Calculated properties

Calculations on V<sub>2</sub>O<sub>5</sub> (vanadia) [Pnma] with r²SCAN+rVV10 yield a Bader volume averaged over V sites of 7.7 Å3 and a Bader volume averaged over O sites of 17.0 Å3.
Calculations on MnSbF4 [I41/amd] with r²SCAN+U yield a Bader volume averaged over Mn sites of 11.5 Å3, a Bader volume averaged over Sb sites of 18.4 Å3 and a Bader volume averaged over F sites of 16.2 Å3.
With DFT-r2SCAN, we obtain for La2RhPd3Si4 [P-4m2] a Bader volume averaged over La sites of 20.5 Å3, a Bader volume averaged over Rh sites of 19.9 Å3, a Bader volume averaged over Pd sites of 20.0 Å3 and a Bader volume averaged over Si sites of 15.1 Å3.
Calculations on C<sub>10</sub>H<sub>14</sub>O<sub>5</sub> [P-1] with r²SCAN+rVV10 yield a Bader volume averaged over C sites of 8.2 Å3, a Bader volume averaged over H sites of 5.8 Å3 and a Bader volume averaged over O sites of 16.0 Å3.
Calculations on NaAgGaCl<sub>5</sub> [C2/c] with r²SCAN+rVV10 yield a Bader volume averaged over Na sites of 9.3 Å3, a Bader volume averaged over Ag sites of 23.7 Å3, a Bader volume averaged over Ga sites of 11.0 Å3 and a Bader volume averaged over Cl sites of 32.6 Å3.
Calculations on MgCd<sub>2</sub>ZnSe<sub>4</sub> [I-4] with r²SCAN+rVV10 yield a Bader volume averaged over Mg sites of 6.8 Å3, a Bader volume averaged over Cd sites of 21.9 Å3, a Bader volume averaged over Zn sites of 14.8 Å3 and a Bader volume averaged over Se sites of 36.0 Å3.
Calculations on Ca8Mg2Rh [C2/m] with DFT-r2SCAN yield a Bader volume averaged over Ca sites of 20.7 Å3, a Bader volume averaged over Mg sites of 71.0 Å3 and a Bader volume averaged over Rh sites of 64.8 Å3.
Calculations on Ca2Mg12Ga7 [P-3] with DFT-r2SCAN yield a Bader volume averaged over Ca sites of 15.3 Å3, a Bader volume averaged over Mg sites of 8.1 Å3 and a Bader volume averaged over Ga sites of 45.0 Å3.
Calculations on SrMg<sub>3</sub>Au [P2<sub>1</sub>/m] with DFT-r2SCAN yield a Bader volume averaged over Sr sites of 21.1 Å3, a Bader volume averaged over Mg sites of 20.0 Å3 and a Bader volume averaged over Au sites of 47.0 Å3.
With DFT-r2SCAN, we obtain for MnPd<sub>6</sub>As [P4/mmm] a Bader volume averaged over Mn sites of 10.9 Å3, a Bader volume averaged over Pd sites of 15.6 Å3 and a Bader volume averaged over As sites of 15.1 Å3.
Calculations on Mg14ZnBi [Amm2] with DFT-r2SCAN yield a Bader volume averaged over Mg sites of 16.3 Å3, a Bader volume averaged over Zn sites of 35.4 Å3 and a Bader volume averaged over Bi sites of 48.5 Å3.
With DFT-r2SCAN, we obtain for Y<sub>4</sub>SiTeS<sub>2</sub> [P2/m] a Bader volume averaged over Y sites of 16.1 Å3, a Bader volume averaged over Si sites of 34.0 Å3, a Bader volume averaged over Te sites of 37.6 Å3 and a Bader volume averaged over S sites of 29.2 Å3.
Calculations on CdGeBi2 [I-42d] with r²SCAN+rVV10 yield a Bader volume averaged over Cd sites of 28.7 Å3, a Bader volume averaged over Ge sites of 27.5 Å3 and a Bader volume averaged over Bi sites of 40.3 Å3.
Calculations on CaScIrO<sub>6</sub> [P-31c] with DFT-r2SCAN yield a Bader volume averaged over Ca sites of 12.2 Å3, a Bader volume averaged over Sc sites of 8.4 Å3, a Bader volume averaged over Ir sites of 10.1 Å3 and a Bader volume averaged over O sites of 14.5 Å3.
Calculations on Ba2IrPdGa6 [R-3m] with DFT-r2SCAN yield a Bader volume averaged over Ba sites of 27.9 Å3, a Bader volume averaged over Ir sites of 25.3 Å3, a Bader volume averaged over Pd sites of 24.4 Å3 and a Bader volume averaged over Ga sites of 19.7 Å3.
With r²SCAN+rVV10, we obtain for C<sub>9</sub>H<sub>13</sub>ClN<sub>2</sub>O<sub>6</sub> [P2<sub>1</sub>] a Bader volume averaged over C sites of 9.2 Å3, a Bader volume averaged over H sites of 4.0 Å3, a Bader volume averaged over O sites of 17.0 Å3, a Bader volume averaged over N sites of 9.4 Å3 and a Bader volume averaged over Cl sites of 33.0 Å3.
With r²SCAN+U, we obtain for gamma-manganese(IV) oxide [C2/m] a Bader volume averaged over Mn sites of 6.6 Å3 and a Bader volume averaged over O sites of 11.2 Å3.
Calculations on LaY<sub>5</sub>Cu<sub>4</sub> [P4/mmm] with DFT-r2SCAN yield a Bader volume averaged over La sites of 39.1 Å3, a Bader volume averaged over Y sites of 18.9 Å3 and a Bader volume averaged over Cu sites of 25.9 Å3.
Calculations on Ti<sub>4</sub>PtC<sub>2</sub> [Cmcm] with DFT-r2SCAN yield a Bader volume averaged over Ti sites of 9.6 Å3, a Bader volume averaged over Pt sites of 25.5 Å3 and a Bader volume averaged over C sites of 13.8 Å3.
Calculations on Ra2LuAg5S6 [C2/m] with DFT-r2SCAN yield a Bader volume averaged over Ag sites of 19.9 Å3, a Bader volume averaged over Ra sites of 29.5 Å3, a Bader volume averaged over Lu sites of 14.4 Å3 and a Bader volume averaged over S sites of 26.5 Å3.
With DFT-r2SCAN, we obtain for Sc4RhPd2 [R-3m] a Bader volume averaged over Sc sites of 12.0 Å3, a Bader volume averaged over Rh sites of 24.3 Å3 and a Bader volume averaged over Pd sites of 31.8 Å3.
With DFT-r2SCAN, we obtain for LaTaO<sub>3</sub>(TeO<sub>3</sub>) [P-1] a Bader volume averaged over La sites of 18.1 Å3, a Bader volume averaged over Ta sites of 9.6 Å3, a Bader volume averaged over Te sites of 17.2 Å3 and a Bader volume averaged over O sites of 14.2 Å3.
With DFT-r2SCAN, we obtain for Y4PdAg2Ga [R-3m] a Bader volume averaged over Y sites of 16.7 Å3, a Bader volume averaged over Pd sites of 30.5 Å3, a Bader volume averaged over Ag sites of 28.4 Å3 and a Bader volume averaged over Ga sites of 29.3 Å3.
Calculations on TmYAg2Se4 [Cmm2] with DFT-r2SCAN yield a Bader volume averaged over Ag sites of 21.1 Å3, a Bader volume averaged over Tm sites of 15.2 Å3, a Bader volume averaged over Y sites of 15.1 Å3 and a Bader volume averaged over Se sites of 30.2 Å3.
With r²SCAN+U, we obtain for In<sub>2</sub>CrWO<sub>8</sub> [Cmmm] a Bader volume averaged over In sites of 11.2 Å3, a Bader volume averaged over Cr sites of 7.4 Å3, a Bader volume averaged over W sites of 8.6 Å3 and a Bader volume averaged over O sites of 12.8 Å3.
With DFT-r2SCAN, we obtain for Sc2SiSe [P4/mmm] a Bader volume averaged over Sc sites of 11.4 Å3, a Bader volume averaged over Si sites of 30.3 Å3 and a Bader volume averaged over Se sites of 28.4 Å3.
With DFT-r2SCAN, we obtain for Sc<sub>2</sub>IrCu [P4/mmm] a Bader volume averaged over Sc sites of 10.4 Å3, a Bader volume averaged over Ir sites of 26.7 Å3 and a Bader volume averaged over Cu sites of 19.4 Å3.
With r²SCAN+rVV10, we obtain for In2Sn5Bi2 [C2/m] a Bader volume averaged over In sites of 25.2 Å3, a Bader volume averaged over Sn sites of 27.6 Å3 and a Bader volume averaged over Bi sites of 31.7 Å3.
With DFT-r2SCAN, we obtain for Ba<sub>2</sub>SnF<sub>8</sub> [C2/m] a Bader volume averaged over Ba sites of 24.6 Å3, a Bader volume averaged over Sn sites of 9.3 Å3 and a Bader volume averaged over F sites of 16.9 Å3.
With DFT-r2SCAN, we obtain for BaRh<sub>4</sub>As<sub>12</sub> [Im-3] a Bader volume averaged over Ba sites of 22.9 Å3, a Bader volume averaged over Rh sites of 17.1 Å3 and a Bader volume averaged over As sites of 19.2 Å3.
With r²SCAN+U, we obtain for Mg4FeO5 [P-1] a Bader volume averaged over Mg sites of 4.5 Å3, a Bader volume averaged over Fe sites of 9.0 Å3 and a Bader volume averaged over O sites of 13.6 Å3.
With r²SCAN+rVV10, we obtain for C15H18INO [P-1] a Bader volume averaged over C sites of 9.0 Å3, a Bader volume averaged over H sites of 6.7 Å3, a Bader volume averaged over O sites of 17.8 Å3, a Bader volume averaged over N sites of 11.5 Å3 and a Bader volume averaged over I sites of 44.3 Å3.